Simulation summary

| formula | space group | case | functional | remark | result | expt. |
|---|---|---|---|---|---|---|
| HgO (mercury oxide) | P6_3mc, no. 186 | - | rev-vdW-DF2 | - | density of states within about 0.2 eV of the Fermi energy 0.088 states/eV per atom | - |
| Ga2TeSe | P3m1, no. 156 | P3m1 chemical order, 0% hetero-pairs | DFT (LDA) | doubtful: it includes the strain energy of another functional's geometry | energy relative to the P-6m2 ordering with 33% unlike pairs 0.221 meV/atom | - |
| NaBiSTe | R3m, no. 160 | - | DFT-r2SCAN | - | heat of formation -0.75 eV per atom | - |
| LaDyCu2Si2 (lanthanum dysprosium copper silicide) | P-3m1, no. 164 | - | r2SCAN+SOC | - | highest spin magnetic moment among all atomic sites 4.569 μ_B; magnitude of the largest atomic orbital magnetic moment 0.953 μ_B | - |
| Al2Te3 | I41md | - | DFT-HSE06 | - | calculated band gap 2.31 eV | Al2Te3 (phase not stated): band gap = 2.4 eV |
| Y2ScAlN4 | Pmmm | - | DFT-HSE06 | - | calculated E_g (direct) 1.468 eV | - |
| La6GaPb2 intermetallic | Amm2, no. 38 | - | DFT-r2SCAN | - | density of states within about 0.2 eV of the Fermi energy 0.962 states/eV per atom | - |
| CaAs | P63/mmc | started as NiAs type | r2SCAN+D3(BJ) | doubtful: it includes the strain energy of another functional's geometry | heat of formation -0.96 eV per atom | - |
| ScGaN2 (scandium gallium nitride) | P3m1, no. 156 | at p = 3 GPa | DFT-HSE06 | - | calculated band gap 3.44 eV | - |
| Ba3SrGe2O8 | Amm2, no. 38 | - | BEEF-vdW | - | mean atomic volume 15.0 Å³/atom | - |
| Sr2Fe2BiPN | Cm, no. 8 | - | PET-OMat-S (machine-learned potential) | without LO-TO splitting | top zone-centre optical mode 736 cm⁻¹ | - |
| Na2ZnF4 (sodium zinc fluoride) | I4/mmm, no. 139 | - | DFT-HSE06 | - | mean atomic volume 13.5 Å³/atom | - |
| C40H42 | P-1, no. 2 | - | r2SCAN+D3(BJ) | - | electron band mass 3.33 m_e | - |
| GaAl6Sb4As3 | R3m | - | DFT-r2SCAN | - | calculated E_g (direct) 0.680 eV | - |
| Y4BSeS2 | Imma, no. 74 | Imma chemical order, 46% hetero-pairs | DFT-HSE06 | - | calculated band gap 0.00 eV | - |
| SrAu2GeS2Se2 | P2_12_12, no. 18 | - | DFT-HSE06 | - | calculated band gap 2.04 eV | - |
| Ta4W5 intermetallic | P-3m1, no. 164 | - | EAM (force field) | - | G_Hill 109.9 GPa; isotropic Young's modulus in the Voigt–Reuss–Hill (VRH) scheme 287.3 GPa; stiffness matrix element C11 405.7 GPa; stiffness matrix element C12 178.6 GPa; stiffness matrix element C13 165.0 GPa; stiffness matrix element C33 409.4 GPa | - |
| InGa4P4Sb | Imm2, no. 44 | (001)-plane biaxial strain: +1% | DFT-r2SCAN | - | mean atomic volume 23.0 Å³/atom | - |
| TaIrGe | P-42m | - | PET-OMat-S (machine-learned potential) | - | stiffness matrix element C44 61.65 GPa; Poisson's ratio (Voigt–Reuss–Hill average) 0.346; aggregate compressional wave velocity V_P 4.375 km s⁻¹; transverse acoustic velocity v_T in polycrystalline form 2.121 km s⁻¹; Debye characteristic temperature from elastic data 267.5 K | - |
| C12H8AgN5O3 | C2, no. 5 | at p = 3 GPa | r2SCAN+D3(BJ) | - | electron band mass 1.87 m_e | - |
| Ni3Co2 intermetallic | Cmmm, no. 65 | - | DFT-r2SCAN | - | heat of formation 0.06 eV per atom | - |
| UCdO4 (uranium cadmium oxide) | Cmmm, no. 65 | - | DFT-PBEsol | - | calculated band gap 1.97 eV | - |
| MgY2SiSe6 | R-3, no. 148 | - | SevenNet-l3i5 (machine-learned potential) | - | G_Hill 20.20 GPa; isotropic Young's modulus in the Voigt–Reuss–Hill (VRH) scheme 53.50 GPa; stiffness matrix element C11 71.01 GPa; stiffness matrix element C12 37.01 GPa; stiffness matrix element C13 39.06 GPa; stiffness matrix element C33 86.46 GPa | - |
| TaRhCu2Ni2 | Imm2 | - | MVS | - | density of states within about 0.2 eV of the Fermi energy 0.636 states/eV per atom | - |
| Nb6AlIn intermetallic | Pm-3, no. 200 | - | PET-MAD-S 1.6 (machine-learned potential) | without LO-TO splitting | top zone-centre optical mode 276 cm⁻¹ | - |
| MgZnSn2As4 (magnesium zinc tin arsenide) | Aem2, no. 39 | - | WC | - | calculated band gap 0.00 eV | - |
| WNi8 | I4/mmm | +2.4% uniaxial strain along [100] | DFT-r2SCAN | - | calculated band gap 0.00 eV | - |
| RbFeO6I | P312, no. 149 | - | PBEsol+U+SOC | - | calculated band gap 0.00 eV | - |
| Pb2MgSe3 (lead magnesium selenide) | Immm, no. 71 | (001)-plane biaxial strain: +3% | DD-r2SCANH | - | calculated band gap 1.38 eV | - |
| Sc2In4Te3S5 | Pm, no. 6 | +1.5% [100]/[010] shear strain | OFR2 | - | density of states within about 0.4 eV of the Fermi energy 0.323 states/eV per atom | - |
| Sr2FeZnO6 (strontium iron zinc oxide) | Fm-3m, no. 225 | at p = 6 GPa | DFT (LDA) | - | density of states within about 0.2 eV of the Fermi energy 0.483 states/eV per atom; spin polarization around the Fermi energy -65.14 %; highest spin magnetic moment among all atomic sites 2.134 μ_B | - |
| K3TeO3F3 | R3, no. 146 | (0001)-plane biaxial strain: +3% | DFT-HSE06 | - | calculated E_g (direct) 4.648 eV; total energy per atom referenced to zero strain 5.591 meV/atom; avg. in-plane stress (+ = tension) 1.808 GPa | - |